DFT results

## BiInS2Te [Imm2]
PET-OMat-S (machine-learned potential) results
formation energy: -0.24 eV per atom

## ordered Sn0.5Ge0.5S [P4/mmm]
PBE results
remark: doubtful: it includes the strain energy of another functional's geometry
formation energy: -0.26 eV per atom

## Cs4Sn3S3 [Fmm2]
PET-OMat-S (machine-learned potential) results
formation energy: -0.63 eV per atom

## TlAlF4 [I4/mcm]
r2SCAN results
formation energy: -3.29 eV per atom

## Ru2MoGe2Si4 [Cm]
AM05 results
remark: doubtful: it includes the strain energy of another functional's geometry
formation energy: -0.39 eV per atom

## BiMnO2S [P4mm]
r2SCAN+rVV10 results
remark: doubtful: it includes the strain energy of another functional's geometry
formation energy: -1.42 eV per atom

## CdGeAs2 [Amm2]
PBE results
formation energy: -0.01 eV per atom
lab value: CdGeAs2 (I-42d): formation enthalpy -64.8 kJ/mol

## Fe4Co3Pd [Cmmm]
PBE results
formation energy: -0.01 eV per atom

## ordered Sc0.8Al0.2N [R-3m]
PBE results
remark: doubtful: it includes the strain energy of another functional's geometry
formation energy: -1.80 eV per atom

## AgPt7 [Fm-3m]
PET-OMat-S (machine-learned potential) results
formation energy: -0.01 eV per atom

## anatase TiO2
LDA results
formation energy: -3.40 eV per atom
lab value: formation enthalpy -938.7 kJ/mol (anatase, 298 K)

## AgInSn2 [P-6m2]
PBEsol results
formation energy: 0.05 eV per atom

## InGaNAs [R3m]
PBE results
formation energy: -0.06 eV per atom

## ordered SnS0.5Se0.5 [R-3m], R-3m order with 25% unlike pairs
PBE results
formation energy: -0.43 eV per atom

## ordered Ga0.625Al0.375Se [P3m1]
PET-MAD-S 1.6+D3(BJ) (machine-learned potential) results
formation energy: -0.74 eV per atom

## Ag2TaNbO6 [R3]
PW91 results
formation energy: -2.03 eV per atom